formula, space group, system, method, remark, result
hexagonal La2Ni2GeSi, #187, -, PBEsol, -, E_form -0.72 eV per atom
orthorhombic Pt2GeSi, #26, -, PBEsol, -, DOS near EF (about ±0.4 eV) 0.261 states/eV per atom
tetragonal Cu2CoSnSe4, #121, "germanium-for-tin substitution (Ge_Sn), 1 of 4 replaced", N12, -, substitution energy E_sub 0.28 eV
trigonal Ba3Ti2MoO9, #164, "neutral barium vacancy (V_Ba) (site 1 of 2), 30-atom supercell, referenced to the pure elements", mBEEF, doubtful: it includes the strain energy of another functional's geometry, defect formation energy 4.41 eV
tetragonal MnCo5Ga4(110) surface, #123, 6.0 Å thick, MACE-MPA-0 (machine-learned potential), -, specific surface energy 1.61 J m⁻²
Pd3Au4, Immm, -, HSEsol, -, DOS near EF (about ±0.2 eV) 0.244 states/eV per atom
SrCaI4, P2/m, "sheet, 2 layers", rVV10, -, EA 3.12 eV
Cu2Al3, P-3m1, "Sc substituting for Al (6-fold site), 1 in 27", HSE06, -, DOS near EF (about ±0.4 eV) 0.245 states/eV per atom
Pt5AuZn2, Pbam, "neutral Zn-on-Pt antisite (site 3 of 3), 32-atom cell, from the pure elements", SevenNet-l3i5 (machine-learned potential), -, defect formation energy -0.60 eV
tetragonal TaW4Mo5(110) surface, #123, 8.9 Å thick, PBEsol, -, calculated bandgap 0.00 eV
LaCo2Ga5, Immm, -, BEEF-vdW, doubtful: it includes the strain energy of another functional's geometry, E_form -0.41 eV per atom
monoclinic Ga7P3As2Sb2, #8, -, r²SCAN, -, unit-cell parameter a 6.996 Å; b lattice parameter 4.034 Å; cell parameter along the c axis 23.25 Å
BaHfAsPO8, Cm, -, PBEsol, -, mixing energy relative to BaHfP2O8 and BaHfAs2O8 in the C2/m structure 3.981 meV per atom
monoclinic TiNi3Si8, #12, "antimony-for-silicon substitution (Sb_Si) (site 2 of 4), 1 of 24 replaced", r²SCAN, -, DOS near EF (about ±0.4 eV) 0.391 states/eV per atom
monoclinic BaPtO3, #12, -, PBEsol, -, VRH shear modulus G 32.63 GPa; E_Hill 86.63 GPa; ν (Hill average) 0.328; aggregate compressional wave velocity VP 3.896 km s⁻¹; transverse acoustic velocity vT in polycrystalline form 1.973 km s⁻¹; Debye temperature from elastic wave velocities 266.6 K
monoclinic TaNbI6Br2, #5, -, r²SCAN+D3(BJ), -, me* 1.54 mₑ
Ga2AlP2As, Pmm2, "neutral Ga vacancy (site 4 of 4), 24-atom cell", HSE06, doubtful, total spin magnetic moment of the cell 0.250 μ_B; maximum site-projected spin moment 0.036 μ_B
orthorhombic Nb4Pt, #69, -, HSE06, doubtful: it includes the strain energy of another functional's geometry, E_form -0.27 eV per atom
HfIn2, -, "(010)-oriented slab, around 14 angstroms thick, outermost indium swapped out for aluminum", HSE06, -, work function 3.98 eV
monoclinic NbW2MoS8, #6, "2D sheet, 1 ML", rVV10, -, E_form -0.89 eV per atom
orthorhombic Ta2NbMoSe8, #44, "neutral tantalum vacancy (V_Ta), supercell size: 24 atoms", LDA, -, DOS near EF (about ±0.4 eV) 0.500 states/eV per atom
monoclinic TiVO4(010) surface, #11, 7.3 Å thick, PBEsol, -, specific surface energy 0.46 J m⁻²
cubic CrCu7, #225, "neutral chromium-on-copper antisite (Cr_Cu) (next to 12 Cu), 32-atom supercell, Cu-rich conditions", LDA, doubtful: it includes the strain energy of another functional's geometry, defect formation energy -0.34 eV
monoclinic Mg2Pd5Ag2Au3, #12, -, MS-PBEl, -, DOS near EF (about ±0.4 eV) 0.395 states/eV per atom